Calculated properties

[ωB97X-D3(BJ)] homogeneous gas-phase protolytic reaction between MoCl2F3 and HF producing MoClF4 and HCl: Mo-Cl distance (reacting bond in the first reactant) = 2.21 Å, Mo-Cl Mayer bond order (reacting bond in the first reactant) = 1.19, Hirshfeld charge on the Mo in the first reactant = 0.91 e, H-F distance (reacting bond in the second reactant) = 0.93 Å, H-F Mayer bond order (reacting bond in the second reactant) = 0.97
[ωB97X-D3(BJ)] the gas-phase protolysis Mo(OH)Cl4 + H2O → Mo(OH)2Cl3 + HCl: Mo-Cl distance (reacting bond in the first reactant) = 2.32 Å, Mo-Cl Mayer bond order (reacting bond in the first reactant) = 1.05, Hirshfeld charge on the Mo in the first reactant = 0.74 e, H-O distance (reacting bond in the second reactant) = 0.96 Å, H-O Mayer bond order (reacting bond in the second reactant) = 1.00
[ωB97X-V] product complex of the vapor-phase ligand redistribution MoO(CH3)3Cl + Al(CH3)3 → MoO(CH3)4 + Al(CH3)2Cl, total electron spin 0: Mo-Cl distance (bond that the reaction breaks) = 2.79 Å, Mo-Cl Mayer bond order (bond that the reaction breaks) = 0.47, Al-C distance (bond that the reaction breaks) = 4.67 Å, Al-C Mayer bond order (bond that the reaction breaks) = 0.00, Mo-C distance (bond that the reaction forms) = 2.16 Å, Mo-C Mayer bond order (bond that the reaction forms) = 1.07
[ωB97X-D3(BJ)] precursor complex for gas-phase protolysis, MoOCl3 + CH3CH(CH3)OH → MoO(CH3CH(CH3)O)Cl2 + HCl, spin doublet: Mo-Cl distance (bond that the reaction breaks) = 2.32 Å, Mo-Cl Mayer bond order (bond that the reaction breaks) = 0.91, H-O distance (bond that the reaction breaks) = 0.97 Å, H-O Mayer bond order (bond that the reaction breaks) = 0.92, Mo-O distance (bond that the reaction forms) = 2.16 Å, Mo-O Mayer bond order (bond that the reaction forms) = 0.33
[ωB97X-D3(BJ)] gas-phase protolysis MoO2(acac)2 + HCl → MoO2(acac)Cl + Hacac, Hacac: acetylacetone (enol), acac: acetylacetonate: Mo-Cl distance (new bond in the first product) = 2.30 Å, Mo-Cl Mayer bond order (new bond in the first product) = 0.99, Hirshfeld charge on the Mo in the first product = 0.92 e, H-O distance (new bond in the second product) = 1.01 Å, H-O Mayer bond order (new bond in the second product) = 0.86
[ωB97X-D3(BJ)] reactant complex of the gas-phase protolysis MoCp2Cl2 + CH3OH → Mo(CH3O)Cp2Cl + HCl, total electron spin 0: Mo-Cl distance (bond that the reaction breaks) = 2.46 Å, Mo-Cl Mayer bond order (bond that the reaction breaks) = 0.83, H-O distance (bond that the reaction breaks) = 0.98 Å, H-O Mayer bond order (bond that the reaction breaks) = 0.91, Mo-O distance (bond that the reaction forms) = 3.80 Å, Mo-O Mayer bond order (bond that the reaction forms) = 0.00